- reaction Ru(dmpd)2(g) + 14 (CH3)2NNH2(g) → Ru(s) + 14 CH3NCH2(g) + 14 HCN(g) + 25 H2(g), dmpd: 2,4-dimethylpentadienyl: r2SCAN+rVV10//rev-vdW-DF2 (remark: this method missed its lab check, putting depositions too far uphill) reaction energy without zero-point or thermal corrections 30.92 eV, reaction free energy at 200 °C with each gas at 1 bar -2.57 eV, reaction free energy at 300 °C with each gas at 1 bar -8.06 eV, reaction free energy at 400 °C with each gas at 1 bar -13.63 eV
- amorphous Si3N4 with 4.3 NH2 and 4.3 NH per nm², bis(dimethylamino)dimethylsilane adsorbed, 1.16 nm² cell: optB88-vdW//r2SCAN+rVV10 (remark: not checked against measurements; one patch of a glass that a learned potential made; the slab has a lower form) adsorption energy for molecular (undissociated) adsorption, negative if favorable -0.92 eV
- Hf(NEtMe)4 adsorbed on Si(110), with one H on each top Si atom, intact molecule, surface coverage 0.60 nm^-2: RPBE-D3//r2SCAN+rVV10 (remark: not checked against measurements) energy of adsorption, negative when adsorption is favorable -0.66 eV
- ZnGaInO4 (P2/m, monoclinic), Zn(Ga), Ga and Zn ordered in rows, charge +1, spin 1, about Cs symmetry, nucleus: In with 6 O at 2.15 to 2.23 Å, 4.66 Å from the atom with the most spin: DFT-HSE06 (remark: the isotropic part lacks core polarization) isotropic hyperfine coupling constant a_iso for ¹¹⁵In -21.0 MHz, anisotropic ¹¹⁵In hyperfine interaction constant b (A∥ = a + 2b) 0.29 MHz
- a-SiO2 (normal density, bond-switching model), reaction Si-O + NH3 → Si-NH2 + H-O of one molecule with one Si-O bond, representative scissile bond of 1.61 Å, attacked Si center 4-fold coordinated by O, departing O 2-fold by Si with a bond angle of 132°: rev-vdW-DF2 on r2SCAN+rVV10 geometries (remark: barely checked against measurements; the glass is a bond-switching model; probably about 0.2 eV too low, to judge by coupled cluster on molecules; the attacked bond doesn't fully break) TS energy (relative to the isolated molecule and bare glass) 1.71 eV, E_a (from the molecule's lowest state next to the bond) 1.89 eV
- MoCp(CO)2(NO) adsorbed on Mo(110) precovered with 9.1 NH per nm², cell cross-section 1.75 nm^2: rev-vdW-DF2 (remark: this method missed its lab check on clean surfaces) E_ad (negative = bound) -5.18 eV
- InMe3 adsorbed on bare Ni(111), intact molecule, surface coverage 1.20 nm^-2: r2SCAN+rVV10 (remark: at best metastable, as a reacted form is lower in r2SCAN+rVV10) minimum H-Ni distance between adsorbate H and surface Ni 2.02 Å, largest In-C bond length change upon adsorption 0.024 Å, largest C-H bond length change upon adsorption 0.017 Å
- HCl-covered hydroxylated monoclinic HfO2(-111) (terminal OH 2.3 nm⁻², bridging OH 2.3 nm⁻², HCl 3.1 nm⁻²), 1.31 nm^2 surface supercell: r2SCAN+rVV10 (remark: a rebuilt layer, which a real surface needn't reach) average Bader charge on added Cl atoms coordinated to 1 Hf -0.72 e, mean Cl-Hf bond length for added Cl bonded to 1 Hf 2.562 Å